Calculated properties

[PBEsol] monoclinic BiInS2(010) slab (C2/m, monoclinic), thickness t = 5.6 Å: E_surf = 0.4 J m⁻²
[r2SCAN] hexagonal CoHf3In2Zr3 (P-62m, hexagonal): average DOS within approximately ±0.4 eV of the Fermi level = 0.963 states/eV per atom